Simulation summary

We ran r2SCAN on PBEsol geometries on randomly placed Cu atoms on Al sites in Al (space group Fm-3m) (12.0 per 100 lattice sites) and found that its approximate relative contribution of aluminum to the PDOS at E<sub>F</sub> is 69 % and its approximate relative contribution of copper to the PDOS at E<sub>F</sub> is 31 %. When randomly distributed substitutional Ru on Ni sites in NiSi (space group Pnma) (c = 3.1/100 per lattice site, or 6% relative to Ni sites only) is calculated with r2SCAN on PBEsol geometries, the approximate relative contribution of nickel to the PDOS at E<sub>F</sub> is 74 %, the approximate relative contribution of silicon to the PDOS at E<sub>F</sub> is 18 % and the approximate relative contribution of ruthenium to the PDOS at E<sub>F</sub> is 8 %. We ran r2SCAN on PBEsol geometries on randomly distributed substitutional Pd on Ru sites in Ru (space group P6<sub>3</sub>/mmc) (N<sub>defects</sub>/N<sub>sites</sub> = 3.1/100) and found that its approximate relative contribution of ruthenium to the PDOS at E<sub>F</sub> is 98 % and its approximate relative contribution of palladium to the PDOS at E<sub>F</sub> is 2 %. We ran r2SCAN on PBEsol geometries on a random distribution of interstitial oxygen in Ni<sub>2</sub>Al<sub>3</sub> (space group P-3m1) (12.0 per 100 lattice sites, begun near sites of Ni, with those atoms pushed between the sites instead) (remark: not fully relaxed) and found that its approximate relative contribution of aluminum to the PDOS at E<sub>F</sub> is 13 %, its approximate relative contribution of nickel to the PDOS at E<sub>F</sub> is 83 % and its approximate relative contribution of oxygen to the PDOS at E<sub>F</sub> is 4 %.